{"compound": "isolated Au adatom at the A-type step (square microfacet) of Cu(111)", "method": "transition-state theory on r2SCAN+rVV10", "remark": "this method missed its lab check on barriers; only a scale, as the barrier is under 3 kT", "rate per path of hopping on the terrace (25 °C) [s⁻¹]": 7.5e+10, "rate per path of hopping on the terrace (100 °C) [s⁻¹]": 1.3e+11, "rate per path of hopping on the terrace (250 °C) [s⁻¹]": 2.4e+11, "rate per path of hopping on the terrace (400 °C) [s⁻¹]": 3.4e+11}
{"compound": "a single Ir adatom at a B step (with a triangular microfacet), with Ta in every second site of its edge, of Ir(111)", "method": "transition-state theory on r2SCAN+rVV10", "remark": "this method missed its lab check on barriers; the added element's arrangement is assumed", "rate per path of hopping on the terrace (25 °C) [s⁻¹]": 59000, "rate per path of hopping on the terrace (100 °C) [s⁻¹]": 2e+06, "rate per path of hopping on the terrace (250 °C) [s⁻¹]": 1.1e+08, "rate per path of hopping on the terrace (400 °C) [s⁻¹]": 1.1e+09}
{"compound": "one adsorbed Rh atom at an A-type step (square microfacet) of Rh(111) with an alternating Rh–Sn step edge", "method": "transition-state theory on r2SCAN+rVV10 with PBEsol's prefactor", "remark": "this method missed its lab check on barriers; the slab's magnetism may be an artefact; the added element's arrangement is assumed; only a scale, as the barrier is under 3 kT", "rate per path of hopping on the terrace (100 °C) [s⁻¹]": 9.8e+10, "rate per path of hopping on the terrace (250 °C) [s⁻¹]": 2.3e+11, "rate per path of hopping on the terrace (400 °C) [s⁻¹]": 3.6e+11}
{"compound": "Mo adatom at a close-packed step on Mo(110) with Co at alternate step-edge sites", "method": "transition-state theory on RPBE with PBEsol's prefactor", "remark": "the same calculation in r2SCAN+rVV10 missed its lab check on barriers; the added element's arrangement is assumed", "rate per path of hopping on the terrace (25 °C) [s⁻¹]": 20, "rate per path of hopping on the terrace (100 °C) [s⁻¹]": 3300, "rate per path of hopping on the terrace (250 °C) [s⁻¹]": 1.1e+06, "rate per path of hopping on the terrace (400 °C) [s⁻¹]": 2.8e+07}